Simulation summary

AgCo (P4/mmm) | MACE-MPA-0 (machine-learned potential) (remark: doubtful: the cell and its end members may not have kept one structure) | mixing enthalpy (reference states: Ag and Co, both in space group Fm-3m) 468.7 meV atom⁻¹